- Ta2MoC2 (space group P4/m): r²SCAN energy of formation -0.49 eV/atom